## monoclinic gadolinium niobate in P2/c, (010) slab, film thickness 10.9 Å
DFT-PBEsol results
electron affinity: 4.4 eV

## L12 NbRu₃, Pb-for-Ru substitution, 1/24 substitution
DFT-r2SCAN results
remark: doubtful
substitution energy: 0.7 eV

## trigonal ordered AlP₀.₂₅As₀.₇₅ in P3m1
r²SCAN+rVV10 results
formation energy: -0.6 eV/atom

## Ti4Al5 in I4/mmm, (110) surface, 18.3 Å film
DFT-PBEsol results
surface energy: 2.0 J/m2

## hexagonal ScAuGa in P6̄m2, neutral Sc vacancy (site 1 of 2), supercell of 36 atoms
DFT-HSE06 results
remark: doubtful
density of states within about 0.4 eV of the Fermi level: 0.320 states/eV per atom

## RhPd, (0001) film, about 9 Å thick ({0001} on the underlying hexagonal axes), with Au for the outermost Pd
DFT-HSE06 results
work function: 5.1 eV

## monoclinic InAlPSb in Cc, (010) slab, film thickness 4.2 Å
HISS+SOC results
ionization energy: 6.0 eV

## monoclinic Cs₂SrSn₂Se₄ in C2/m, neutral antisite Sn on the Se sublattice (7-fold site), supercell of 27 atoms
DD-r²SCANH results
calculated widest gap near the Fermi level: 1.209 eV
calculated gap between filled and empty levels: 1.209 eV
net spin moment of the cell: 2 μB
largest spin moment on one atom: 0.644 μB

## monoclinic lanthanum titanium trioxide in C2/m, (001) slab, film thickness 11.7 Å
DFT-HSE06 results
ionization energy: 2.7 eV

## GaAl3N4 in R3m, As substituting for N (site 6 of 8), 12.5% As
DFT-HSE06 results
calculated gap between filled and empty levels: 0.000 eV

## orthorhombic Pb₃S₂Se in Immm
DFT-r2SCAN results
remark: doubtful
mean electron effective mass: 0.17 m_e

## trigonal HfPtS₂Se₂ in P3̄m1, neutral antisite Pt on the Se sublattice, supercell of 24 atoms
DFT-HSE06 results
calculated widest gap near the Fermi level: 0.831 eV
calculated gap between filled and empty levels: 0.831 eV

## tetragonal CaPtIn₅ in P4/mmm, Zn-for-Pt substitution, 1/4 substitution
r²SCAN+rVV10 results
substitution energy: 2.1 eV

## tetragonal Ti₂Pd₂GaBi in I4̄2d, (110) slab, film thickness 4.3 Å
optB88-vdW results
electron affinity: 4.2 eV

## AlB2-type chromium diboride, (101̄1) slab, film thickness 5.8 Å
TM results
density of states within about 0.2 eV of the Fermi level: 0.540 states/eV per atom
spin polarisation near the Fermi level: 6.82 %
largest spin moment on one atom: 0.296 μB

## cubic TiNb₂Mo in Fm3̄m, (110) slab, film thickness 4.5 Å
DFT-r2SCAN results
density of states within about 0.2 eV of the Fermi level: 1.334 states/eV per atom